Calculated properties

AlGaPAs [R3m, No. 160], uniaxial strain ε = -3% along [0001] | HSE | frequency of the lowest Γ-point optical mode (negative values denote imaginary frequencies) 75.73 cm⁻¹
CoSi₂Al₆ [P-62m, No. 189], in the CoGa₂Al₆ lattice | BEEF-vdW | near-Fermi-level density of states (DOS, window half-width ≈ 0.2 eV) 0.359 states/eV per atom
bixbyite indium sesquioxide [Ia-3, No. 206], (001) in-plane biaxial strain of +1.2% | evGW0@PBEsol | calculated E_g^dir 1.732 eV [measured: unstrained In2O3 (bixbyite, Ia-3): optical gap 3.71 eV]
MoTi₅Sb₂ [P-4m2, No. 115] | GGA-PBEsol | frequency of the lowest Γ-point optical mode (negative values denote imaginary frequencies) 92.36 cm⁻¹
CuAsS [P-3m1], on the lattice of CuAsSe | optPBE-vdW | near-Fermi-level density of states (DOS, window half-width ≈ 0.2 eV) 0.324 states/eV per atom
Al₅InAs₃Sb₃ [P3m1, No. 156], (11-20) in-plane biaxial strain of -0.5% | GGA-PBEsol | average volume per atom 27 Å³ per atom
Cd₄ZnS₂Te₃ [R3m, No. 160] | MACE-MPA-0 (machine-learned potential) | B_0 41 GPa
ZnPd₆Hf [P4/mmm, No. 123] | mBEEF | near-Fermi-level density of states (DOS, window half-width ≈ 0.2 eV) 0.755 states/eV per atom
LaPdGe₂Sn [I4mm, No. 107] | GGA-PBEsol (remark: without LO-TO splitting) | ω_max(Γ) 232 cm⁻¹
Nb4Ta4SiGe3 [Amm2] | HSE | formation energy -0.5 eV/atom
SrLaGe4 [I-4m2] | LDA | average volume per atom 23 Å³ per atom
VTl₂F₆ [Fm-3m, No. 225], uniaxial strain ε = -0.8% along [111] | MACE-MPA-0 (machine-learned potential) | average volume per atom 19 Å³ per atom
alpha-B [R-3m] | r²SCAN (remark: without LO-TO splitting) | ω_max(Γ) 1193 cm⁻¹
AuAsTe₄ [C2/m, No. 12], uniaxial strain ε = -0.75% along [100] | MACE-MPA-0 (machine-learned potential) | frequency of the lowest Γ-point optical mode (negative values denote imaginary frequencies) -30.24 cm⁻¹
Mo4Se7S [Cm] | r²SCAN+rVV10 | ⟨d⟩ from the Mo site to its 6 NNs 2.547 angstrom
InZn₂N [P6₃/mmc, No. 194] | LDA | near-Fermi-level density of states (DOS, window half-width ≈ 0.2 eV) 0.372 states/eV per atom
Ru₂MoTi₃ [P4/mmm, No. 123], in the Zr₃MoRu₂ lattice | TM | near-Fermi-level density of states (DOS, window half-width ≈ 0.2 eV) 0.825 states/eV per atom
Al₄V₂Hf [I4/mmm, No. 139] | PET-OMAD-S (machine-learned potential) | elastic stiffness constant C44 79.77 GPa | Poisson's ratio (Hill) 0.228 | polycrystalline longitudinal sound velocity 6.238 km/s | polycrystalline transverse sound velocity 3.702 km/s | Debye temperature derived from elastic moduli 490.5 K
stannous iodide [C2/m, No. 12] | rVV10 (remark: without LO-TO splitting) | ω_max(Γ) 125 cm⁻¹
Pt2CuAl [P4/mmm] | r²SCAN | near-Fermi-level density of states (DOS, window half-width ≈ 0.2 eV) 0.181 states/eV per atom | Fermi-surface average of v_F 6.278 10⁵ m/s | directionally averaged bare plasma frequency 4.325 eV | unscreened plasma energy in the basal plane 3.797 eV | Drude plasma energy ħω_p along the c axis 5.224 eV | product of resistivity and electron mean free path, averaged over directions 20.65 10⁻¹⁶ Ω m²
AuScSe₂ [R3m, No. 160] | r²SCAN | frequency of the lowest Γ-point optical mode (negative values denote imaginary frequencies) -41.50 cm⁻¹
W₂TaN₃ [R32, No. 155] | PET-OMat-S (machine-learned potential) | formation energy -0.6 eV/atom
cobalt disilicide [I4/mcm, No. 140], 1.5 GPa | r²SCAN | lattice parameter a 5.421 angstrom | c-axis length 4.791 angstrom | mass per unit volume 5.430 g/cm3 | mean nearest-neighbor separation 2.367 angstrom | min. Si–1NN distance 2.367 angstrom | distance from Si to its farthest first-shell neighbor 2.430 angstrom [measured: CoSi2 (cubic, Fm-3m) at ambient pressure: density 4.954 g/cm³]
Na2La4Ta2S11O [P1], at 1.5 GPa | r²SCAN | frequency of the lowest Γ-point optical mode (negative values denote imaginary frequencies) 43.26 cm⁻¹ | ε_∞ (isotropic average) 7.029 | direction-averaged n(0) 2.651
CdAuCsSe₂ [Cmme, No. 67], (001) in-plane biaxial strain of +1.5% | PET-OMAD-S (machine-learned potential) | average volume per atom 30 Å³ per atom
Ca₃Se₂Te [P-3m1, No. 164] | SOGGA | elastic stiffness constant C13 32.77 GPa | elastic stiffness constant C33 79.28 GPa | elastic stiffness constant C44 39.70 GPa | Poisson's ratio (Hill) 0.233 | polycrystalline longitudinal sound velocity 4.651 km/s | polycrystalline transverse sound velocity 2.743 km/s
Ca₃NF₃ [P2₁/m, No. 11] | r²SCAN | lattice parameter a 6.593 angstrom | unit-cell edge length b 3.539 angstrom | c-axis length 9.261 angstrom | mass per unit volume 2.998 g/cm3 | mean nearest-neighbor separation 2.330 angstrom | cell angle beta (conventional cell) 101.3 degrees
NbTaSrCa₃O₉ [P3m1, No. 156] | r²SCAN | mass per unit volume 4.601 g/cm3 | mean nearest-neighbor separation 2.063 angstrom | lattice parameter a 5.664 angstrom | c-axis length 8.128 angstrom | Ca–neighbour distance averaged over the 9 closest atoms 2.724 angstrom
LiCd2GaS4 [I-42m] | GGA-PBEsol | average volume per atom 22 Å³ per atom
Ag2InAlTe2Se2 [P1] | GW (G0W0@PBEsol) | calculated E_g^dir 1.244 eV
L12 trinickel silicide, uniaxial ε_[110] = +2%, ε_⊥ = 0 | AM05 | calculated energy band gap 0.0 eV [measured: unstrained Ni3Si (Pm-3m): band gap 0 eV (metallic, no gap)]
Zn₂Sn₂Se₃Te [Cm, No. 8] | r²SCAN (remark: without LO-TO splitting) | ω_max(Γ) 213 cm⁻¹